Task: estimate the HSE06 result for Au2 Rh1 Sc1 (P4/mmm) (uniaxially strained by -3% along [110]).
Answer: volume 16.4 Å^3/atom

Task: estimate the HSE06 result for Cu8 Sc2 Ti1 Zr1 (I4/mmm).
Answer: theoretical band gap 0.00 eV